Computed values

Formula	Symmetry	Functional	Absorption of a small sphere in water (400 to 700 nm) [μm²/μm³]	Absorption of a small sphere in water (700 to 1350 nm) [μm²/μm³]
orthorhombic TiBi<sub>4</sub>	Ibam	r²SCAN+rVV10	11	3.9
orthorhombic Zr<sub>6</sub>Rh<sub>5</sub>Pd	Immm	r²SCAN	20	5.1
trigonal Mg<sub>4</sub>HfIn<sub>7</sub>	P-3m1	r²SCAN	6.4	1.9
Ba2ZnGa7	P-4m2	r²SCAN	11	5.6
rhombohedral Ba<sub>3</sub>Pd<sub>7</sub>In<sub>2</sub>	R-3m	r²SCAN	19	6.8
orthorhombic LuAlB<sub>4</sub>	Pbam	r²SCAN	17	6.1
tetragonal BaNi<sub>4</sub>In<sub>6</sub>	I-42m	r²SCAN	12	3.3
orthorhombic Hf<sub>6</sub>MoIn<sub>5</sub>	Cmmm	r²SCAN	12	5.2
Ca2Mg5P3N2	I4/mmm	r²SCAN	2.5	14
trigonal MgHfPt<sub>2</sub>Al<sub>2</sub>	P-3m1	r²SCAN	18	7.5
MnP-type NiGe	-	r²SCAN	14	5.3
Ag4Zn	I4/mmm	r²SCAN	37	0.98